Calculated properties

Task: estimate the HSE06 result for the (010) face of MnNiO2F2 (P2/c) (terminated by 2 F over Ni, from the bulk band edges).
Answer: ionisation energy 7.6 eV

Task: estimate the r2SCAN with HSE06 band edges result for the point defect Na_K in moskvinite YNa2KSi6O15.
Answer: full width at half maximum of the emission band at 300 K for electron capture at charge +1 0.86 eV

Q: What does r2SCAN give for the (101) face of Co4Y3B4N3 (I4/mmm) (terminated by a half layer of Y over Co, B, N and Y)?
A: The mean in-plane tensile surface stress is 2.1 N/m.

Q: What does r2SCAN give for the (V_S + H_i) complex in zinc-blende ZnS (F-43m)?
A: The metastable donor level (+1/0) above E_v is 2.37 eV and the metastable acceptor level (0/-1) above E_v is 1.63 eV.

Q: What does r2SCAN+rVV10 with HSE06 band edges give for the point defect Se_Te in Cd8Te7Se (F-43m) (under growth conditions most conducive to the defect, on the 4a site at (0, 0, 0))?
A: The formation energy E_f of the defect with charge 0 for a Fermi level at the top of the valence band is 0.01 eV.

Task: estimate the r2SCAN result for the (11-20) face of AuLa3SiS7 (P63) (terminated by a half layer of Au2Si2S2 over S).
Answer: filled surface-state position with respect to the VB maximum 0.11 eV and mean in-plane tensile surface stress 0.7 N/m

Q: What does r2SCAN with HSE06 band edges give for the point defect Al_Ti in Ti3Ca2O8 (C2/m) (2a (0, 0, 0)) (remark: further charges may be stable)?
A: The full width at half maximum of the emission band at 300 K for electron capture at charge 0 is 0.78 eV.

Q: What does r2SCAN give for the (10-11) surface of CeMgPt (P-62m) (ending in half a plane of Ce over Mg)?
A: The E_vac − E_F is 2.9 eV.

Task: estimate the HSE06 result for the (100) face of KNOF2 (Pnma) (terminated by 2 F over K, from the bulk band edges).
Answer: ionisation energy 8.3 eV

Task: estimate the HSE06 result for the (101) face of CuLa3O2S3 (Pnma) (terminated by S over La and S, from the bulk band edges).
Answer: conduction band minimum below the vacuum level 3.1 eV

Task: estimate the r2SCAN result for the (010) surface of Rb2Be2Si2O7 (Pnn2) (ending in Rb2O over Si and, on the other side, ending in Si over Be2O6).
Answer: average surface energy 0.80 J m⁻², filled surface-state position with respect to the VB maximum 0.90 eV and half the trace of the mean surface stress tensor (tensile positive) -0.1 N/m

Task: estimate the r2SCAN+rVV10 result for the (001) face of C5H9Cl5MoNO2 (P21) (terminated by Cl (out of HCl) over H (out of HCl) and C, from the bulk band edges).
Answer: conduction band minimum below the vacuum level 3.8 eV

Q: What does HSE06 give for Fe on Ga's site next to S on O's site in beta-Ga2O3 (C2/m)?
A: The metastable triple donor level (+3/+2) above E_v is 0.71 eV, the metastable triple donor level (+3/+2) below E_c is 3.47 eV, the metastable double donor level (+2/+1) above E_v is 1.79 eV, the metastable double donor level (+2/+1) below E_c is 2.39 eV, the metastable donor level (+1/0) above E_v is 1.38 eV and the metastable donor level (+1/0) below E_c is 2.80 eV.

Q: What does r2SCAN+rVV10 with HSE06 band edges give for the point defect N_S in NaRbS (P4/nmm)?
A: The number of singly occupied orbitals in the +2 charge state is 1, the number of singly occupied orbitals in the +1 charge state is 2, the number of singly occupied orbitals in the 0 charge state is 1 and the number of singly occupied orbitals in the -1 charge state is 0.00.

Task: estimate the r2SCAN result for the (100) surface of Heusler Co2MnSb (Fm-3m) (ending in MnSb over 2 Co and, on the other side, ending in 2 Co over MnSb).
Answer: average surface energy 1.97 J m⁻² and half the trace of the mean surface stress tensor (tensile positive) 2.4 N/m

Task: estimate the r2SCAN result for Cr migration by the interstitial mechanism in GaN (P63mc) (wurtzite, charge +3, unpaired electrons: 3).
Answer: migration barrier within the (0 0 1) plane 2.17 eV and 3D migration energy E_m (upper bound) 2.41 eV